First-principles data

Within r²SCAN+rVV10//rev-vdW-DF2, Ir(CH₃)F₅ on the Al/Ir-terminated (110) surface of IrAl (remark: the same calculation in rev-vdW-DF2 missed its lab check) is found to have a formation energy (against Ir(s), CH4(g), HF(g) and H2(g)) of 1.64 eV.
Within RPBE on r²SCAN geometries, Rh substituted at the W position in non-crystalline WSi₂ (mean over sites) (remark: not checked against measurements; a learned potential made the glass) is found to have a substitution energy (against bulk Rh and bulk W) of -0.88 eV.
outward diffusion of C at the Ru(0001) surface (1.7 C atoms/nm², from its most stable site up to 2.15 Å deep to that on the surface) was studied in rev-vdW-DF2 + harmonic transition-state theory, where its log10 of the rate constant in s⁻¹ (200 °C) equals 8.3, its log10 of the rate constant in s⁻¹ (300 °C) equals 9.1 and its log10 of the rate constant in s⁻¹ (400 °C) equals 9.7.
Within rev-vdW-DF2, SiFN(CH₃)₂ on the Ni/Si-terminated (111) surface of NiSi (remark: the surface itself rearranges) is found to have a shortest bond from adsorbate N to surface Si of 1.94 Å, a shortest bond from adsorbate Si to surface Si of 2.37 Å, a shortest bond from adsorbate Si to surface Ni of 2.43 Å, a longest C-N bond length within the adsorbate of 1.50 Å, a N-Si bond length within the adsorbate of 1.96 Å and a Si-F bond length within the adsorbate of 1.64 Å.
Oxygen hopping between interstitial positions in Ni₂Si (No. 62) was studied in r²SCAN+rVV10 on rescaled r²SCAN geometries (remark: not checked against measurements), where its migration barrier for diffusion in three dimensions (without zero-point energy) equals 1.37 eV and its migration barrier for diffusion in three dimensions (with zero-point energy from r2SCAN) equals 1.37 eV.
one K atom on a free-standing 1H-MoTe₂ monolayer with a top-bottom Te vacancy pair at the closest possible separation was studied in r²SCAN+rVV10 (remark: not checked against measurements; the highest hop lies on one face, not in the crossing), where its barrier to pass through the sheet from where it lands equals 2.72 eV.
SiH₃ on β-Si₃N₄(0001) with surface coverages of 6.0 NH₂/nm² and 6.0 NH/nm² (coverage 0.67 per nm², intact) was studied in RPBE-D3//r²SCAN+rVV10 (remark: not checked against measurements), where its adsorption energy (negative if bound) equals -0.28 eV.
Within r²SCAN-D4/SMD//B3LYP-D4 with no outer waters, 1:1 complex formation in water (MoO(OH)₃(H₂O) + NH₃ ⇄ MoO(NH₃)(OH)₃(H₂O)) (remark: not checked against measurements, and ωB97M-V/SMD's mean absolute error on binding constants is 8.1 log units) is found to have a log10 of the equilibrium constant at 25 °C of 3.7.